Formula & Symmetry & Case & observed & Theory & Result \\
\hline
Ag$_2$HgGeTeSe$_3$ & Cm & Zn$_{\mathrm{i}}$ center & - & the study of a defect (r2SCAN+rVV10, against HSE06's band edges) & defect formation energy for a midgap Fermi level, minimized over the allowed atomic chemical potentials 1.04 eV; energy to form the interstitial from its elemental reservoir at a mid-gap Fermi level -0.20 eV \\
CuZn2AlS4 & I-42m & - & - & r2SCAN meta-GGA & B$_0$ 83 GPa \\
Li$_2$Ca$_3$Zn$_2$P$_4$ & C2/m & - & - & r2SCAN+rVV10 & magnetic moment 0.00 μB/atom \\
Sc$_3$RhO & Cmcm & - & - & r2SCAN meta-GGA & fully quasi-harmonic mean linear thermal expansivity at T = 300 K computed with r2SCAN 13.3 ppm/K; fraction of the positive contribution to thermal expansion canceled by modes with negative Grüneisen parameters at 300 K (r2SCAN) 0.00 % \\
D019 ZrNi3 & P63/mmc & - & - & r2SCAN meta-GGA & shear modulus 77 GPa; Young's modulus E 204 GPa \\
LuBiO$_4$ & P4/nbm & Fe$_{\mathrm{i}}$ center & - & the study of a defect (r2SCAN, against HSE06's band edges) & defect formation energy for a midgap Fermi level, minimized over the allowed atomic chemical potentials -0.34 eV; energy to form the interstitial from its elemental reservoir at a mid-gap Fermi level -4.33 eV \\
Rh$_3$TlPbS$_2$ & R$\bar{3}$m & - & - & r2SCAN+rVV10 & crystal density 10.06 g/cc; E$_{compound}$ − E$_{competing}$ phases -36 meV/atom; E$_{coh}$ per atom 4.63 eV atom⁻¹; total density of states (TDOS) at E$_F$ 0.04 per eV per atom \\
V4AlC3 MAX phase & P63/mmc & - & density 5.16 g/cm³ (theoretical density from lattice parameters) & r2SCAN meta-GGA & crystal density 5.33 g/cc; E$_{compound}$ − E$_{competing}$ phases 13 meV/atom; E$_{coh}$ per atom 6.24 eV atom⁻¹; total density of states (TDOS) at E$_F$ 0.39 per eV per atom \\
Cd$_5$TeS$_4$ & I$\bar{4}$ & - & - & r2SCAN meta-GGA & crystal density 5.02 g/cc; E$_{compound}$ − E$_{competing}$ phases 18 meV/atom; E$_{coh}$ per atom 2.68 eV atom⁻¹ \\
La$_2$MgCrO$_6$ & P$\bar{1}$ & - & - & r2SCAN meta-GGA & shear modulus 73 GPa; Young's modulus E 191 GPa \\
BeCdSi$_2$As$_4$ & I$\bar{4}$ & Ge$_{\mathrm{As}}$ center & - & derived from HSE06, and from the study of a defect (r2SCAN, against HSE06's band edges) & E$_f$(ionized Ge, E$_F$ = E$_{VBM}$) 1.61 eV \\
InGeTe$_3$ & P$\bar{3}$1m & - & - & r2SCAN meta-GGA & average volume per atom 33.5 Å³/atom \\